Compound	Symmetry	Method	Result
F₆LiPdRb₂	I4/mmm, No. 139	r²SCAN	electron band mass 36.00 m₀
BrCsIIn	Pm, No. 6	r²SCAN+rVV10	energy separation ΔE to the next valence band 1.49 eV